Computed values

RhBa2Ge (R3m) was studied in r²SCAN+rVV10, where its formation energy equals -0.5 eV per atom.
Within r²SCAN+rVV10, VInTe2O8 (P21/c) is found to have a formation energy of -1.7 eV per atom.
A random alloy of Fe0.492Pt0.508 (Fm-3m) was studied in r2SCAN, where its formation energy equals -0.2 eV per atom.
Within r²SCAN+rVV10, Li3VO4·8H2O (P1) is found to have a formation energy of -1.4 eV per atom.
A random substitutional alloy of Nb1.5Ta0.5Se3 (P21/m) was studied in r2SCAN, where its formation energy equals -1.0 eV per atom.
Cr2Te2IBr (Pmm2) was studied in r²SCAN+rVV10, where its formation energy equals -0.6 eV per atom.
Mn2IBr3 (P-3m1) was studied in r²SCAN+U+rVV10, where its formation energy equals -1.1 eV per atom.
Within r2SCAN, a random alloy of Ta0.25Sc0.75B2 (P6/mmm) is found to have a formation energy of -0.9 eV per atom.